According to HSE06, substitutional Nb on the C site (NbC) in 4H-carborundum (4H phase, Nb displaced from the quasi-cubic C site on relaxation, +2 charge state with 1 unpaired spin) (remark: from a small supercell, whose images affect the defect strongly) has an interatomic distance between Nb and the closest of the carbon atoms neighboring it or its unrelaxed position of 2.29 Å, a Nb–C stretching force constant for the nearest C among the neighbors of Nb and of its initial site of 9.0 eV/Å², a Nb–Si distance for the 2 nearest Si atoms among the neighbors of Nb and of its initial site of 2.33 Å, a k_stretch(Nb–Si) for the 2 nearest Si neighbouring Nb or its starting site of 16.0 eV/Å², a niobium–silicon separation (3rd closest Si atom neighbouring Nb or its initial position) of 2.34 Å and a stretching constant k(Nb–Si) for the 3rd nearest Si among atoms neighboring Nb or its starting site of 11.7 eV/Å².